DFT results

| Compound | Case | Method | Remark | Molecular adsorption energy (negative if bound) [eV] |
|---|---|---|---|---|
| bare tungsten(110) | NH3 adsorbed on a full inhibitor layer of aniline (bound by aniline → C6H6N* + ½ H2; 2.0 per nm²), 1.48 nm² cell | rev-vdW-DF2//r2SCAN+rVV10 | r2SCAN+rVV10 missed its lab check on layers' densities and losses; the reference surface relaxed to a lower form | -0.70 |
| bare molybdenum(110) | diethylzinc adsorbed, 1.12 nm² cell | RPBE//r2SCAN+rVV10 | not checked against measurements | -0.37 |
| bare ruthenium(0001) | 1,3-dimethylimidazol-2-ylidene adsorbed, 1.01 nm² cell | rev-vdW-DF2//r2SCAN+rVV10 | this method missed its lab check on desorption | -2.76 |
| a-SiO2 with a surface OH coverage of 4.1 per nm² | MoO2Cl2 adsorbed on a full inhibitor layer of (diethylamino)trimethylsilane (bound by SiMe3(NEt2) + H* → SiC3H9* + C4H11N; 2.8 per nm²), less one molecule per cell,, 1.45 nm² cell | optB88-vdW//r2SCAN+rVV10 | not checked against measurements; one patch of a glass that a learned potential made; the slab has a lower form | -0.62 |
| amorphous WO3 slab with a surface OH density of 4.1 per nm², modeling the native oxide on tungsten | dimethylbis(methylcyclopentadienyl)hafnium adsorbed, 1.46 nm² cell | HSE06-D3(BJ)//r2SCAN+rVV10 | not checked against measurements; one patch of a glass that a learned potential made | -0.95 |
| clean TiN(100) surface | MoCl5 adsorbed on a full inhibitor layer of benzotriazole (bound by benzotriazole → C6H4N3* + ½ H2; 5.0 per nm²), less one molecule per cell,, 1.78 nm² cell | r2SCAN+rVV10 | not checked against measurements; it binds more strongly between the inhibitors; its electronic state is in doubt; the adsorbed precursor is ionized, so this holds only at about one per cell | -1.17 |
| AlN(0001) fully covered by NH2 and NH3 in a 3:1 ratio, one per top Al site | pyridine adsorbed, 1.00 nm² cell | ωB97M-V//r2SCAN+rVV10 | not checked against measurements; the polar slab has an unscreened field | -0.60 |
| a-Si3N4 surface bearing 4.3 NH2 groups and 4.3 NH groups per nm² | MoCl5 adsorbed on a full inhibitor layer of HCOOH (bound by HCOOH + NH2* → CHO2* + NH3; 4.3 per nm²), less one molecule per cell,, 1.16 nm² cell | HSE06-D3(BJ)//r2SCAN+rVV10 | not checked against measurements; one patch of a glass that a learned potential made; the slab has a lower form | -1.35 |
| bare copper(111) | tetrakis(ethylmethylamido)hafnium adsorbed, 1.48 nm² cell | RPBE//r2SCAN+rVV10 | not checked against measurements | 1.61 |
| Si(100) (2×1) reconstructed surface with every dimer atom capped by one H | (tert-butyl)phosphine adsorbed, 1.18 nm² cell | r2SCAN+rVV10 | not checked against measurements | -0.33 |
| amorphous MoO3, OH coverage 4.1 nm⁻² (native MoOx model) | bis(acetylacetonato)dicarbonylruthenium adsorbed, 1.46 nm² cell | HSE06-D3(BJ)//r2SCAN+rVV10 | not checked against measurements; one patch of a glass that a learned potential made | -1.26 |
| 4H-SiC(0001) surface with one OH group bonded to each topmost Si | bis(ethylcyclopentadienyl)ruthenium adsorbed, 0.98 nm² cell | optB88-vdW//r2SCAN+rVV10 | not checked against measurements; on the hexagonally stacked one of this polytype's two terraces | -1.03 |